With optB88-vdW//rev-vdW-DF2, we obtain for the elementary step RhCl(CO)2* → RhCl(CO)* + CO* on Rh(111) at an Zn precoverage of 15.9 nm⁻² (1.01 nm² cell) (remark: the same calculation in rev-vdW-DF2 missed its lab check on clean surfaces' barriers) an energy of the transition state relative to the gas-phase reactant of -1.34 eV and an energy of the transition state less that on the clean surface, both relative to the gas of 1.92 eV.

With DFT-PBEsol, we obtain for zinc-blende-type ZnO alloyed with Ca at a cation fraction of 16.7% (stress-free, one quasi-random Zn40Ca8O48 cell) (remark: the same calculation in HSE06 missed its lab check) a calculated band gap (counting any defect levels) of 1.1 eV.

Calculations on a Zn atom (bonded to 3 O at 1.86 to 2.25 Å, 1 Zn at 2.59 Å and 1 Ga at 2.79 Å; 1.7 Å from the defect's centre; 0.8 Å into the amorphous InGaZnO4 from the interface) at an O vacancy (charge 0; 2.2 Å into the amorphous InGaZnO4 from the interface) in a stack of amorphous SiO2 on an amorphous InGaZnO4 substrate with HSE06 ΔSCF (remark: atoms' shifts narrowly missed their lab check; one small model of the interface) yield a core-level Zn 2p binding-energy shift (relative to the mean line inside the amorphous InGaZnO4 without the defect) of 0.27 eV.

Calculations on an In atom (bonded to 5 O and 1 H; to 5 O without the defect; 1.98 Å from the defect) at interstitial H (charge -1; as H on metal; nearest metals In at 1.8 Å, In at 2.0 Å, Ga at 2.7 Å, In at 3.5 Å and In at 3.6 Å) in indium gallium oxide (amorphous, 2 In per 1 Ga) with DFT-r2SCAN (remark: such values missed their lab check, which had only other elements; a learned potential made the glass; usually not the lowest form at this charge; includes a lasting rearrangement of the glass) yield a quadrupole coupling C_Q of ¹¹⁵In of -220 MHz and a field-gradient asymmetry η of 0.63.

Calculations on the gas-phase oxidative addition Cu(hfac) + CH3OH → CuH(CH3O)(hfac) (hfac: hexafluoroacetylacetonate) with PW6B95-D3(BJ)//ωB97X-D3(BJ) (remark: the same calculation in ωB97M-V missed its lab check on activation energies; the saddle lies below the product) yield an activation enthalpy at 298 K (from separated reactants, singlet path) of 119.5 kJ/mol.

Calculations on the etch step (*O)3Si(NH2) + HCl(g) → (*O)3SiCl + NH3(g) (HCl replacing NH2) on α-cristobalite SiO2 (101) slab, NH2 coverage 4.9 nm⁻² (1.63 nm² cell) with r2SCAN+rVV10 (remark: the surface is metastable, as it has a lower form) yield a change in the cell's outward dipole (after the step, with any gaseous product gone, from the surface before the step) of -0.43 e Å.

Calculations on the second transition state in the aqueous cleavage of the Si-Si bond of SiH(OH)-Si on an edge of a ten-atom cage cut from silicon and capped with H, as on a (100) face (a cluster model of silicon) by acid hydrolysis with H3O⁺ (3 further explicit waters, etchant at 1 mol/L, direct path with no adduct; at this point: 2 H transfers) with ωB97M-V/SMD//B3LYP-D4 yield an intrinsic atomic orbital charge on the central Si of 1.24 e and an intrinsic atomic orbital charge on the leaving Si of -0.28 e.

Calculations on GaEt3 adsorbed on bare Cu2O(111) (coverage 0.81 per nm², intact) with ωB97M-V//r2SCAN+rVV10 (remark: not checked against measurements; partly dissociated, with a bond stretched by over 18%; at best metastable, as a reacted form is lower in r2SCAN+rVV10) yield an adsorption energy (negative if bound) of -2.09 eV.

With DD-RSH-CAM, we obtain for the Mn interstitial in c-boron monoarsenide (remark: a lower state may be missing; less sure for a partly filled d or f shell; this method missed its lab check) a transition level above valence band (+2/+1) of 0.76 eV, a transition level below conduction band (+2/+1) of 1.03 eV, a transition level above valence band (+1/0) of 1.30 eV and a transition level below conduction band (+1/0) of 0.49 eV.

Calculations on hydrogen interstitial defect in a-Ga-Zn-O, Ga/Zn = 1/2 (156-atom sample no. 1) with HSE06 + transition-state theory with r2SCAN prefactors (remark: a learned potential made the glass; the activation energy is too high, to judge by measurements) yield a log10 of the diffusivity's Arrhenius prefactor in cm²/s (charge +1, 100 to 400 °C) of -1.7.

Calculations on an ordered monolayer of the amine C12H27N (R-NH2 → RNH2*, R = dodecyl) on clean RuO2(110) surface (3.4 molecules per nm², 2 per cell) with r2SCAN+rVV10 on rev-vdW-DF2 geometries (remark: not checked against measurements; r2SCAN+rVV10's magnetism here may be an artefact; without spin, though the layer may be magnetic) yield a reaction energy per molecule (from the uncoated surface and the gas, negative if favourable) of -2.97 eV.

Calculations on HBr-covered GaN(10-10) (2.0 HBr/nm², initially bare) (0.99 nm² cell) with r2SCAN+rVV10 yield a mean Bader charge before the modification (surface N bonded to 1 H of the added atoms) of -1.59 e, a mean Bader charge after the modification (surface N bonded to 1 H of the added atoms) of -1.51 e, a mean length of the intact back bonds to Ga before the modification (surface N bonded to 1 H of the added atoms) of 1.858 Å and a mean length of the intact back bonds to Ga after the modification (surface N bonded to 1 H of the added atoms) of 1.934 Å.

With HSE06 on r2SCAN geometries, we obtain for an In atom (bonded to 6 O; 4.00 Å from the defect) at an O vacancy holding one H (charge -1; as H on metal; the missing O was bonded to 1 In and 2 Zn; nearest metals Zn at 1.7 Å, Zn at 1.9 Å, In at 2.1 Å, Zn at 3.3 Å and Zn at 3.5 Å) in amorphous In-Zn oxide (In:Zn = 1:1) (remark: such values missed their lab check, which had only other elements; a learned potential made the glass; it may ionize in a larger cell; metals trap two of the electrons, and in HSE06 such forms are almost never as stable as charge +1; the sign means little, as η is near 1) a quadrupole coupling C_Q of ¹¹⁵In of -166 MHz.

Calculations on a C atom (bonded to 3 H and N; C-N 1.48 Å; one of 2 alike) of intact adsorbed AlH3(NMe3) on Ir(111), with a quarter layer of O in fcc hollows (2×2) (coverage 0.98 per nm²) with r2SCAN on r2SCAN+rVV10 geometries (remark: at best metastable, as a reacted form is lower) yield a Bader charge of C (ground state) of 0.32 e, a Bader charge of C (with the core hole, counting its charge) of -0.79 e and an adsorbate's gain of Bader electrons with the core hole (which overstates the charge transfer) of 0.25.

Calculations on substitutional F at the O site in a-InGaZnO with In:Ga:Zn = 1:1:2 (at an O site originally bonded to Zn at 1.93 Å, Zn at 2.01 Å, In at 2.08 Å, Zn at 2.11 Å) with DD-PBE0 (remark: a learned potential made the glass; not checked against measurements; one site in one model; includes a lasting rearrangement of the glass) yield a Fermi level, counted upwards from the conduction band minimum, at which the ion takes two electrons and parts into a neutral O vacancy and a distant ion (charge +1) of -0.38 eV.

With DD-PBE0 on HSE06 geometries, we obtain for the Cl interstitial in elemental silicon-I (charge 0, spin 1/2, about C2 symmetry, nucleus: Si with 4 Si at 2.35 to 2.36 Å, 4.46 Å from the atom with the most spin, mean of 2 alike) (remark: the cell is far too small for this state; sensitive to the k-mesh; rough, as it's sensitive to the k-mesh; the isotropic part lacks core polarization) an isotropic ²⁹Si hyperfine coupling a of -14.1 MHz and an axial ²⁹Si hyperfine coupling b (A∥ = a + 2b) of -0.31 MHz.